When Al3InBP5 in Cm is calculated with rSCAN (remark: doubtful: it includes the strain energy of another functional's geometry), the energy of mixing from In4BP5 and Al4BP5 in the Cm structure is 5.903 meV/atom.